formula & space group & case & expt. & theory & remark & result \\
\hline
GaAl4As3N2 & R3m & - & - & DFT-HSE06 & - & near-Fermi-level density of states (DOS, window half-width ≈ 0.2 eV) 0.059 states/eV per atom \\
rhombohedral NaRhF6 & #148 & - & - & rMS-RPBEl & doubtful: it relaxed to a cell whose proportions differ from the given one's by over 8% & E$_{form}$ -1.69 eV/atom \\
Y4Se3O4 & Amm2 & - & - & r²SCAN+D3(BJ)-ATM & - & V/N 17.8 Å^3/atom \\
wurtzite BeO & - & +1.5% biaxial strain in the (11-20) plane & unstrained BeO (bromellite, P63mc): band gap 10.2 eV & DFT-HSE06 & - & theoretical minimum vertical band gap 9.209 eV \\